DFT results

With r2SCAN meta-GGA, we obtain for molybdenum diphosphide (MoP₂) in C2/m (external pressure of 9 GPa) a lowest q = 0 optical phonon frequency ν_opt (minus sign if imaginary) of 193.5 cm-1.
Calculations on BI3 in P63/m with PET-OMat-S+D3(BJ) (machine-learned potential) yield a lowest q = 0 optical phonon frequency ν_opt (minus sign if imaginary) of 26.39 cm-1.
With rVV10, we obtain for Pt₃SnS₈ in C2/m a lowest q = 0 optical phonon frequency ν_opt (minus sign if imaginary) of 32.58 cm-1.
With r2SCAN+D3(BJ), we obtain for Ba2GaAl in R3m a lowest q = 0 optical phonon frequency ν_opt (minus sign if imaginary) of 54.23 cm-1.
With rVV10, we obtain for 1T-Sc₂CCl₂ a lowest q = 0 optical phonon frequency ν_opt (minus sign if imaginary) of 122.8 cm-1.
Calculations on Zn₅Cd₃S₆Se₂ in P3m1 with r2SCAN meta-GGA yield a lowest q = 0 optical phonon frequency ν_opt (minus sign if imaginary) of 21.17 cm-1.
With r2SCAN meta-GGA, we obtain for In₆PAs₅ in P4̄m2 a lowest q = 0 optical phonon frequency ν_opt (minus sign if imaginary) of 40.44 cm-1, a mean κ_lat (T = 300 K) of 22.49 W/(m K), an in-plane (⊥ c) lattice thermal conductivity at room temperature of 24.39 W/(m K) and an average lattice thermal conductivity of the isotopically pure crystal at room temperature of 22.53 W/(m K).
Calculations on Al₃InP₂As₂ in R3m ((0001) plane strained biaxially by +2%, remaining dimensions unchanged) with r2SCAN meta-GGA yield a lowest q = 0 optical phonon frequency ν_opt (minus sign if imaginary) of 56.38 cm-1, an average electronic part of the relative permittivity of 8.484 and a long-wavelength index of refraction (isotropic average) of 2.913.
Calculations on NiPtF6 in R-3 (-1.5% biaxial strain in the (10-10) plane) with HSE06 hybrid DFT yield a lowest q = 0 optical phonon frequency ν_opt (minus sign if imaginary) of 143.1 cm-1.
Calculations on Cu2AlGaTe4 in I-4 with DFT (PBEsol) yield a lowest q = 0 optical phonon frequency ν_opt (minus sign if imaginary) of 56.62 cm-1.
With HISS, we obtain for SnCdPbS₃ in P3m1 (biaxial ε_∥ = -1.5%, (0001) plane) a lowest q = 0 optical phonon frequency ν_opt (minus sign if imaginary) of 18.70 cm-1.
Calculations on MnP-type vanadium monosulfide (biaxial ε_∥ = -1%, (001) plane) with CHGNet 0.3.0 (machine-learned potential) yield a lowest q = 0 optical phonon frequency ν_opt (minus sign if imaginary) of 120.7 cm-1.
With PET-MAD-S 1.6 (machine-learned potential), we obtain for AlCu₃S₄ in I4̄2m ([001] axis strained uniaxially by +1.5%) a lowest q = 0 optical phonon frequency ν_opt (minus sign if imaginary) of 94.13 cm-1.
With DFT (PBEsol), we obtain for Ni₂C in I4/mcm a lowest q = 0 optical phonon frequency ν_opt (minus sign if imaginary) of -127.4 cm-1.
With DFT (PBEsol), we obtain for strontium peroxide (SrO₂) in Cmcm (biaxial ε_∥ = +1%, (001) plane) a lowest q = 0 optical phonon frequency ν_opt (minus sign if imaginary) of 106.7 cm-1, an average electronic part of the relative permittivity of 2.834 and a long-wavelength index of refraction (isotropic average) of 1.684.
Calculations on CuRh₂Hf in P4/mmm with DFT-LDA yield a lowest q = 0 optical phonon frequency ν_opt (minus sign if imaginary) of 129.3 cm-1.
With r2SCAN meta-GGA, we obtain for In4N2PAs in I-4 a lowest q = 0 optical phonon frequency ν_opt (minus sign if imaginary) of 73.47 cm-1.
With DFT (PBEsol), we obtain for 3R-silver gallium oxide ([0001] axis strained uniaxially by -3%) a lowest q = 0 optical phonon frequency ν_opt (minus sign if imaginary) of 82.74 cm-1.
Calculations on TiFeO3 in Amm2 with DFT (PBEsol) yield a lowest q = 0 optical phonon frequency ν_opt (minus sign if imaginary) of 101.0 cm-1.
Calculations on NiPtCoMn in Pmmm with r2SCAN meta-GGA yield a lowest q = 0 optical phonon frequency ν_opt (minus sign if imaginary) of 150.2 cm-1.
Calculations on Ca2N2S in C2/c with SevenNet-l3i5 (machine-learned potential) yield a lowest q = 0 optical phonon frequency ν_opt (minus sign if imaginary) of 110.0 cm-1.
With rVV10, we obtain for Bi₄SnSe₇ in P3̄m1 a lowest q = 0 optical phonon frequency ν_opt (minus sign if imaginary) of 17.80 cm-1.
With r2SCAN meta-GGA, we obtain for MgCdZn2Te4 in P-42m a lowest q = 0 optical phonon frequency ν_opt (minus sign if imaginary) of 45.10 cm-1, a mean κ_lat (T = 300 K) of 7.023 W/(m K), an in-plane (⊥ c) lattice thermal conductivity at room temperature of 7.093 W/(m K), a c-axis lattice thermal conductivity at room temperature of 6.882 W/(m K) and an average lattice thermal conductivity of the isotopically pure crystal at room temperature of 7.239 W/(m K).
Calculations on Al₂Ga₃BP₆ in P3m1 with r2SCAN meta-GGA yield a lowest q = 0 optical phonon frequency ν_opt (minus sign if imaginary) of 58.02 cm-1.